Calculated properties

compound & system & functional & remark & adsorption energy penalty vs. the clean surface (positive = weaker binding) [eV] \\
\hline
H$_2$ on H/Ru(0001) at an H precoverage of 7.9 atoms/nm² & slab cell with a surface area of 1.02 nm² & RPBE//rev-vdW-DF2 & the same calculation in rev-vdW-DF2 missed its lab check on clean surfaces; it may split as it lands & 0.01 \\
Mo(cyclo[C(CHCH3)CHCHCHCHCH])(PhEt) adsorbed on Mo(110) precovered with 9.1 O per nm² & 1.75 nm² cell, PhEt: ethylbenzene & optB88-vdW//rev-vdW-DF2 & the same calculation in rev-vdW-DF2 missed its lab check on clean surfaces; it binds differently on the clean surface & 1.82 \\